Computed values

1. Pmc21 MgZnO2 doped with 2.6×10^21 cm^-3 Hf on Zn sites (12.5% substitution), ordered alloy, periodic array of neutral dopants, at the undoped r2SCAN lattice, site symmetry m: r2SCAN meta-GGA (remark: not checked against measurements; the host is distorted throughout the cell) mean nearest-neighbour distance of hafnium 2.016 angstrom, distance from Hf to its closest neighboring atom 1.937 angstrom, max. Hf NN distance 2.075 angstrom, off-centre displacement of hafnium 0.22 angstrom, average nearest-neighbor distance of the replaced atom in the undoped crystal 1.982 angstrom
2. 4H-carborundum (space group P63mc), complex of vanadium on the silicon site and a hydrogen interstitial defect, 4H, charge state -1, S = 1/2, hexagonal Si site, approximately Cs symmetry: PBEsol on HSE06 geometries (remark: a mean over unlike nuclei or directions) combined contribution of all carbon atoms to the net spin magnetisation 0.01 electrons, combined contribution of all hydrogen atoms to the net spin magnetisation 0.03 electrons, combined contribution of all silicon atoms to the net spin magnetisation 0.10 electrons, combined contribution of all vanadium atoms to the net spin magnetisation 0.86 electrons
3. interstitial O in amorphous InGaZnO4 (cooled at 270 K/ps), at a site where it rests at charge 0 as a peroxide ion, with O bonded to Zn at 2.01 Å, Zn at 2.05 Å, In at 2.34 Å, and O bonded to Zn at 2.06 Å, Ga at 2.14 Å, Fermi level at the conduction band minimum, against ½O2: DD-PBE0 (remark: a learned potential made the glass; not checked against measurements, and a related check on crystals missed; one site in one model) formation energy in charge state -2 -2.02 eV
4. Si2N2O (space group Cmc21), Sc on Si's site, charge 0, spin 1/2, about C1 symmetry, nucleus: Sc with 1 O at 1.87 Å and 4 N at 1.98 to 2.86 Å, part of the defect, 2.19 Å from the atom with the most spin: DD-PBE0 on HSE06 geometries spin density integrated over the atom's Voronoi cell -0.007 electrons
5. amorphous In-Ga-Zn oxide (In:Ga:Zn = 3:2:1), In atom (neighbours O at 2.05, 2.15, 2.35 and 2.47 Å; H at 1.69 Å; nearest metal Ga at 3.12 Å; 1.69 Å from the defect) at an O vacancy holding one H (charge -1; as H on metal; the missing O was bonded to 2 In and 2 Ga; nearest metals Ga at 1.6 Å, Ga at 1.7 Å, In at 2.5 Å, In at 2.9 Å and In at 3.5 Å): r2SCAN meta-GGA (remark: such values missed their lab check, which had only other elements; a learned potential made the glass; metals trap two of the electrons, and in HSE06 such forms are almost never as stable as charge +1; includes a lasting rearrangement of the glass) C_Q(¹¹⁵In) -463 MHz, asymmetry ηQ of the quadrupole coupling tensor 0.81
6. Pt-doped Rh Σ5 (210)[001] symmetric tilt grain boundary (fcc), solute swapped for a Rh atom 2.8 Å from the plane of the boundary, one per 0.81 nm² of boundary area: r2SCAN meta-GGA (remark: this method missed its lab check) segregation energy relative to a substitutional site in bulk Rh (negative = favorable segregation) -0.01 eV
7. amorphous InGaO_x (In/Ga = 1/1), O atom (bonded to 3 In and 1 Ga; 2.85 Å from the defect) at an O vacancy holding two H (charge 0; as two H on metals; the missing O was bonded to 3 Ga; nearest metals Ga at 1.6 Å, Ga at 2.1 Å, Ga at 2.4 Å, In at 3.3 Å and Ga at 3.4 Å): HSE06 on r2SCAN geometries (remark: such values missed their lab check; a learned potential made the glass; includes a lasting rearrangement of the glass) ¹⁷O quadrupole coupling constant (C_Q) 3.00 MHz
8. reaction Ti(CH3)2Cp2* → Ti(CH3)2(Cp)* + (Cp)* on N/Ti-terminated TiN(100): harmonic transition-state theory on optB88-vdW//rev-vdW-DF2 (remark: the same calculation in rev-vdW-DF2 missed its lab check on barriers; DFT didn't follow the whole path) log10 of the forward rate constant in s⁻¹ at 200 °C 0.9, log10 of the forward rate constant in s⁻¹ at 300 °C 3.0, log10 of the forward rate constant in s⁻¹ at 400 °C 4.5, log10 of the reverse reaction rate per site in s⁻¹ at unit coverages and 300 °C -7.5, log10 of the reactive sticking probability at 300 °C -5.4